First-principles data

Task: estimate the HSE06 ΔSCF on r2SCAN+rVV10 geometries result for a Br atom (bonded to B; accepting an H bond from O; one of 3 alike) of intact adsorbed BBr3 on (101)-oriented α-cristobalite SiO<sub>2</sub> with a single-silanol surface concentration of 4.9 × 10¹⁴ cm⁻² (surface concentration Γ = 0.61 nm⁻²) (remark: its lab check passed, but had no case like this).
Answer: Br 3d5/2 BE (vs. E<sub>vac</sub> of the adsorbate-free surface, one-point calibration to experiment) 75.04 eV

Q: What does HSE06 ΔSCF on r2SCAN+rVV10 geometries give for a Br atom (bonded to Hf; one of 4 alike) of intact adsorbed HfBr4 on Si(100)(2×1) with 0.5 ML OH and 0.5 ML H paired on each dimer, with OH confined to one side of the row (surface concentration Γ = 0.85 nm⁻²) (remark: its lab check passed, but had no case like this)?
A: The Br 3d5/2 BE (vs. E<sub>vac</sub> of the adsorbate-free surface, one-point calibration to experiment) is 74.08 eV.

Task: estimate the RPBE ΔSCF on r2SCAN+rVV10 geometries result for a Br atom (bonded to 3 Rh of the surface) of reacted HBr (split into Br (on Rh) and H (on Rh)) on bare Rh(111) (coverage 1.01 per nm²) (remark: other products may be lower).
Answer: binding energy E<sub>b</sub> of the bromine 3d5/2 level with respect to the Fermi energy after calibration to one experimental line 69.20 eV

Task: estimate the PBEsol ΔSCF on r2SCAN+rVV10 geometries result for a Br atom (in Br4Hf; bonded to Hf, and to 3 W of the surface; one of 2 alike) of reacted HfBr4 (split into Br2Hf (on W) and 2 × Br (on W)) on bare (110)-oriented tungsten surface (surface concentration Γ = 0.88 nm⁻²) (remark: its lab check passed, but had no case like this; other products may be lower).
Answer: binding energy E<sub>b</sub> of the bromine 3d5/2 level with respect to the Fermi energy after calibration to one experimental line 70.00 eV

Task: estimate the RPBE ΔSCF on r2SCAN+rVV10 geometries result for a Br atom (in Br3Si; bonded to Si) of reacted SiBr4 (split into Br3Si (on Cu) and Br (on Cu)) on bare (111)-oriented copper surface (surface concentration Γ = 1.14 nm⁻²) (remark: its lab check passed, but had no case like this; other products may be lower).
Answer: binding energy E<sub>b</sub> of the bromine 3d5/2 level with respect to the Fermi energy after calibration to one experimental line 69.17 eV

Task: estimate the PBEsol ΔSCF on r2SCAN+rVV10 geometries result for a Br atom (bonded to Zr; one of 4 alike) of gaseous zirconium tetrabromide (ZrBr4) (isolated-molecule calculation) (remark: its lab check passed, but lacked some of these elements).
Answer: Br 3d5/2 BE (vs. E<sub>vac</sub>, one-point calibration to experiment) 76.07 eV and chemical shift ΔE<sub>b</sub> of the bromine 3d5/2 binding energy relative to bromine bonded to hydrogen in HBr vapour -1.29 eV

Task: estimate the RPBE ΔSCF on r2SCAN+rVV10 geometries result for a Br atom (bonded to Al and 2 Ni of the surface) of reacted HBr (split into Br (on Al and Ni) and H (on Ni)) on clean (110)-oriented NiAl surface (surface concentration Γ = 1.08 nm⁻²) (remark: its lab check passed, but had no case like this; other products may be lower).
Answer: binding energy E<sub>b</sub> of the bromine 3d5/2 level with respect to the Fermi energy after calibration to one experimental line 69.30 eV

Task: estimate the HSE06 ΔSCF on r2SCAN+rVV10 geometries result for a Br atom (in Br3Si; bonded to Si, and to Al of the surface; one of 3 alike) of reacted SiBr4 (split into Br3Si (on Al and O) and Br (on Al)) on bare α-Al2O3(0001) (coverage 0.73 per nm²) (remark: its lab check passed, but had no case like this; other products may be lower).
Answer: Br 3d5/2 BE (vs. E<sub>vac</sub> of the adsorbate-free surface, one-point calibration to experiment) 75.15 eV

Task: estimate the r2SCAN ΔSCF on r2SCAN+rVV10 geometries result for a Br atom (bonded to Si; one of 2 alike) of intact adsorbed SiBr4 on bare RuAl(110) (coverage 1.00 per nm²) (remark: its lab check passed, but had no case like this; at best metastable, as a reacted form is lower; a charge-transfer final state, so the main line may lie higher).
Answer: binding energy E<sub>b</sub> of the bromine 3d5/2 level with respect to the Fermi energy after calibration to one experimental line 70.41 eV

Q: What does PBEsol ΔSCF on r2SCAN+rVV10 geometries give for a Br atom (bonded to Hf, and to 3 Ru of the surface; one of 2 alike) of intact adsorbed HfBr4 on O(2×2)/Ru(0001) surface with hcp-site O at 1/4 ML coverage (surface concentration Γ = 0.99 nm⁻²) (remark: its lab check passed, but had no case like this; partly dissociated, with a bond stretched by over 18%; a bond of the surface opens)?
A: The binding energy E<sub>b</sub> of the bromine 3d5/2 level with respect to the Fermi energy after calibration to one experimental line is 69.44 eV.

Q: What does PBEsol ΔSCF on r2SCAN+rVV10 geometries give for a Br atom (bonded to 3 Ir of the surface) of reacted HBr (split into Br (on Ir) and H (on Ir)) on bare (111)-oriented iridium surface (surface concentration Γ = 0.98 nm⁻²) (remark: other products may be lower)?
A: The binding energy E<sub>b</sub> of the bromine 3d5/2 level with respect to the Fermi energy after calibration to one experimental line is 69.37 eV.

Q: What does RPBE ΔSCF on r2SCAN+rVV10 geometries give for a Br atom (bonded to Hf, and to Mo of the surface; one of 2 alike) of intact adsorbed HfBr4 on bare (110)-oriented molybdenum surface (surface concentration Γ = 0.89 nm⁻²) (remark: its lab check passed, but had no case like this; partly dissociated, with a bond stretched by over 18%)?
A: The binding energy E<sub>b</sub> of the bromine 3d5/2 level with respect to the Fermi energy after calibration to one experimental line is 69.57 eV.

Q: What does r2SCAN ΔSCF on r2SCAN+rVV10 geometries give for a Br atom (bonded to Si of the surface; one of 2 alike) of reacted Br2 (split into 2 × Br (on Si)) on clean NiSi(010) (Pnma setting, b the shortest axis) (surface concentration Γ = 0.89 nm⁻²) (remark: its lab check passed, but had no case like this; the thin slab distorts; the surface is metastable, as it has a lower form; other products may be lower)?
A: The binding energy E<sub>b</sub> of the bromine 3d5/2 level with respect to the Fermi energy after calibration to one experimental line is 68.80 eV.

Task: estimate the RPBE ΔSCF on r2SCAN+rVV10 geometries result for a Br atom (bonded to Ga; one of 3 alike) of gaseous gallium tribromide (GaBr3) (isolated-molecule calculation) (remark: its lab check passed, but lacked some of these elements).
Answer: Br 3d5/2 BE (vs. E<sub>vac</sub>, one-point calibration to experiment) 76.27 eV and chemical shift ΔE<sub>b</sub> of the bromine 3d5/2 binding energy relative to bromine bonded to hydrogen in HBr vapour -1.09 eV

Q: What does HSE06 ΔSCF on r2SCAN+rVV10 geometries give for a Br atom (bonded to Mg of the surface; accepting an H bond from O) of reacted HBr (split into Br (on Mg) and H (on O)) on clean (100)-oriented MgO surface (surface concentration Γ = 0.71 nm⁻²) (remark: its lab check passed, but had no case like this; other products may be lower)?
A: The Br 3d5/2 BE (vs. E<sub>vac</sub> of the adsorbate-free surface, one-point calibration to experiment) is 72.32 eV.

Q: What does r2SCAN ΔSCF on r2SCAN+rVV10 geometries give for a Br atom (bonded to Si of the surface; accepting an H bond from N) of reacted HfBr4 (split into Br3Hf (on N) and Br (on Si)) on amorphous Si<sub>3</sub>N<sub>4</sub> with NH<sub>2</sub> and NH surface densities of 4.3 and 4.3 nm⁻², respectively (surface concentration Γ = 0.86 nm⁻²) (remark: its lab check passed, but had no case like this; one small patch, and a learned potential made the glass; the surface is metastable, as it has a lower form; other products may be lower)?
A: The Br 3d5/2 BE (vs. E<sub>vac</sub> of the adsorbate-free surface, one-point calibration to experiment) is 73.39 eV.